Calculated properties

Q: What does r2SCAN+rVV10 give for amorphous Ta88Si12 oxide (remark: a learned potential made the glass; this method failed its lab check; its conductivities tend to be low)?
A: The κAF(600 K) is 0.758 W m⁻¹ K⁻¹.

Q: What does r2SCAN+rVV10 give for amorphous As33Se43S24 (remark: a learned potential made the glass; this method failed its lab check; its conductivities tend to be low)?
A: The κAF(600 K) is 0.150 W m⁻¹ K⁻¹.

Task: estimate the r2SCAN+rVV10 result for glassy In15.1Sn9.7Ge6.5Zr4.7O64.2 (remark: a learned potential made the glass; this method failed its lab check; its conductivities tend to be low).
Answer: κAF(100 K) 0.431 W m⁻¹ K⁻¹, κAF(150 K) 0.570 W m⁻¹ K⁻¹, κAF(200 K) 0.666 W m⁻¹ K⁻¹, κAF(250 K) 0.732 W m⁻¹ K⁻¹, κAF(400 K) 0.836 W m⁻¹ K⁻¹ and κAF(500 K) 0.868 W m⁻¹ K⁻¹

Task: estimate the r2SCAN+rVV10 result for amorphous Ge5Te79Se16 (remark: a learned potential made the glass; this method failed its lab check; its conductivities tend to be low).
Answer: κAF(100 K) 0.128 W m⁻¹ K⁻¹, κAF(150 K) 0.132 W m⁻¹ K⁻¹, κAF(200 K) 0.133 W m⁻¹ K⁻¹, κAF(250 K) 0.134 W m⁻¹ K⁻¹, κAF(400 K) 0.135 W m⁻¹ K⁻¹ and κAF(500 K) 0.135 W m⁻¹ K⁻¹

Task: estimate the r2SCAN+rVV10 result for glassy B4C (1.972 g/cm3) (remark: a learned potential made the glass; this method failed its lab check; its conductivities tend to be low).
Answer: κAF(600 K) 1.79 W m⁻¹ K⁻¹

Q: What does r2SCAN+rVV10 give for glassy Si:H (58 at.% Si and 42 at.% H, 2.048 g/cm3) (remark: a learned potential made the glass; this method failed its lab check; its conductivities tend to be low)?
A: The κAF(600 K) is 0.589 W m⁻¹ K⁻¹.

Q: What does r2SCAN+rVV10 give for amorphous Si oxynitride with 15% N (remark: a learned potential made the glass; this method failed its lab check; its conductivities tend to be low)?
A: The κAF(100 K) is 0.450 W m⁻¹ K⁻¹, the κAF(150 K) is 0.651 W m⁻¹ K⁻¹, the κAF(200 K) is 0.796 W m⁻¹ K⁻¹, the κAF(250 K) is 0.904 W m⁻¹ K⁻¹, the κAF(400 K) is 1.10 W m⁻¹ K⁻¹ and the κAF(500 K) is 1.17 W m⁻¹ K⁻¹.

Task: estimate the r2SCAN+rVV10 result for glassy SiC0.159N0.429 (2.537 g/cm3) (remark: a learned potential made the glass; this method failed its lab check; its conductivities tend to be low).
Answer: κAF(100 K) 0.419 W m⁻¹ K⁻¹, κAF(150 K) 0.608 W m⁻¹ K⁻¹, κAF(200 K) 0.730 W m⁻¹ K⁻¹, κAF(250 K) 0.810 W m⁻¹ K⁻¹, κAF(400 K) 0.927 W m⁻¹ K⁻¹ and κAF(500 K) 0.961 W m⁻¹ K⁻¹

Task: estimate the r2SCAN+rVV10 result for amorphous Ge33Te47Se20 (remark: a learned potential made the glass; this method failed its lab check; its conductivities tend to be low).
Answer: κAF(100 K) 0.121 W m⁻¹ K⁻¹, κAF(150 K) 0.126 W m⁻¹ K⁻¹, κAF(200 K) 0.128 W m⁻¹ K⁻¹, κAF(250 K) 0.129 W m⁻¹ K⁻¹, κAF(400 K) 0.130 W m⁻¹ K⁻¹ and κAF(500 K) 0.130 W m⁻¹ K⁻¹

Task: estimate the r2SCAN+rVV10 result for amorphous Sn68Zn32 oxide (remark: a learned potential made the glass; this method failed its lab check; its conductivities tend to be low).
Answer: κAF(600 K) 0.901 W m⁻¹ K⁻¹

Q: What does r2SCAN+rVV10 give for glassy AsSbSe (atomic ratio As:Sb:Se = 42:6:52) (remark: a learned potential made the glass; this method failed its lab check; its conductivities tend to be low)?
A: The κAF(100 K) is 0.136 W m⁻¹ K⁻¹, the κAF(150 K) is 0.144 W m⁻¹ K⁻¹, the κAF(200 K) is 0.148 W m⁻¹ K⁻¹, the κAF(250 K) is 0.150 W m⁻¹ K⁻¹, the κAF(400 K) is 0.152 W m⁻¹ K⁻¹ and the κAF(500 K) is 0.152 W m⁻¹ K⁻¹.

Q: What does r2SCAN+rVV10 give for glassy SiC:H (60 at.% Si, 10 at.% C and 30 at.% H, 1.992 g/cm3) (remark: a learned potential made the glass; the alloy has partly unmixed; this method failed its lab check; its conductivities tend to be low)?
A: The κAF(600 K) is 0.588 W m⁻¹ K⁻¹.

Q: What does r2SCAN+rVV10 give for glassy Zn13.2Al12.8In11.1Ga5.5O57.4 (remark: a learned potential made the glass; this method failed its lab check; its conductivities tend to be low)?
A: The κAF(600 K) is 0.919 W m⁻¹ K⁻¹.

Task: estimate the r2SCAN+rVV10 result for glassy GeTeSe (atomic ratio Ge:Te:Se = 47:22:31) (remark: a learned potential made the glass; this method failed its lab check; its conductivities tend to be low).
Answer: κAF(100 K) 0.163 W m⁻¹ K⁻¹, κAF(150 K) 0.173 W m⁻¹ K⁻¹, κAF(200 K) 0.177 W m⁻¹ K⁻¹, κAF(250 K) 0.178 W m⁻¹ K⁻¹, κAF(400 K) 0.181 W m⁻¹ K⁻¹ and κAF(500 K) 0.181 W m⁻¹ K⁻¹

Task: estimate the r2SCAN+rVV10 result for glassy Hf17Ti9Si7.3O66.7 (remark: a learned potential made the glass; this method failed its lab check; its conductivities tend to be low).
Answer: κAF(600 K) 0.902 W m⁻¹ K⁻¹

Q: What does r2SCAN+rVV10 give for glassy GeTeSe (atomic ratio Ge:Te:Se = 5:89:6) (remark: a learned potential made the glass; this method failed its lab check; its conductivities tend to be low)?
A: The κAF(600 K) is 0.140 W m⁻¹ K⁻¹.

Task: estimate the r2SCAN+rVV10 result for glassy Si21.4Al14.3O64.3 (remark: a learned potential made the glass; this method failed its lab check; its conductivities tend to be low).
Answer: κAF(100 K) 0.435 W m⁻¹ K⁻¹, κAF(150 K) 0.623 W m⁻¹ K⁻¹, κAF(200 K) 0.758 W m⁻¹ K⁻¹, κAF(250 K) 0.857 W m⁻¹ K⁻¹, κAF(400 K) 1.03 W m⁻¹ K⁻¹ and κAF(500 K) 1.09 W m⁻¹ K⁻¹

Task: estimate the r2SCAN+rVV10 result for glassy Hf–Si–Al–O–N (28.6 at.% Hf, 7.4 at.% Si, 2.7 at.% Al, 31.9 at.% O and 29.4 at.% N) (remark: a learned potential made the glass; this method failed its lab check; its conductivities tend to be low).
Answer: κAF(100 K) 0.350 W m⁻¹ K⁻¹, κAF(150 K) 0.480 W m⁻¹ K⁻¹, κAF(200 K) 0.586 W m⁻¹ K⁻¹, κAF(250 K) 0.667 W m⁻¹ K⁻¹, κAF(400 K) 0.808 W m⁻¹ K⁻¹ and κAF(500 K) 0.855 W m⁻¹ K⁻¹

Task: estimate the r2SCAN+rVV10 result for glassy BC:H (28 at.% B, 65 at.% C and 7 at.% H, 3.063 g/cm3) (remark: a learned potential made the glass; the glass is under strong stress; this method failed its lab check; its conductivities tend to be low).
Answer: κAF(600 K) 3.16 W m⁻¹ K⁻¹

Task: estimate the r2SCAN+rVV10 result for glassy Zr13.7Si11Hf8.7O66.7 (remark: a learned potential made the glass; this method failed its lab check; its conductivities tend to be low).
Answer: κAF(600 K) 0.893 W m⁻¹ K⁻¹

Q: What does r2SCAN+rVV10 give for glassy Si16.7Al8.3P8.3O66.7 (remark: a learned potential made the glass; this method failed its lab check; its conductivities tend to be low)?
A: The κAF(600 K) is 1.04 W m⁻¹ K⁻¹.

Q: What does r2SCAN+rVV10 give for glassy Al25.9Hf6.6La6.2O61.3 (remark: a learned potential made the glass; this method failed its lab check; its conductivities tend to be low)?
A: The κAF(600 K) is 1.13 W m⁻¹ K⁻¹.

Task: estimate the r2SCAN+rVV10 result for amorphous Pb45Nb27Zr20Bi8 oxide (remark: a learned potential made the glass; the cells have voids; this method failed its lab check; its conductivities tend to be low).
Answer: κAF(600 K) 0.563 W m⁻¹ K⁻¹

Q: What does r2SCAN+rVV10 give for glassy AgSbSe (atomic ratio Ag:Sb:Se = 5:39:56) (remark: a learned potential made the glass; this method failed its lab check; its conductivities tend to be low)?
A: The κAF(600 K) is 0.179 W m⁻¹ K⁻¹.